Calculations on Ga1 In2 Sb3 in Cmcm with vdW-DF-C09 (remark: doubtful: it includes the strain energy of another functional's geometry) yield a formation energy per atom of 0.15 eV/atom.
Calculations on O3 Si1 Zn1 in Cm with DFT (PBEsol) yield a formation energy per atom of -2.01 eV/atom. As measured, O3 Si1 Zn1 (phase not stated) has a formation enthalpy of -1260 kJ/mol (298 K).
With DFT (PBE), we obtain for HfNbCN in P4/mmm a formation energy per atom of -1.15 eV/atom.
Calculations on N3 Sc2 Y1 in C2/m with r2SCAN meta-GGA yield a formation energy per atom of -2.07 eV/atom.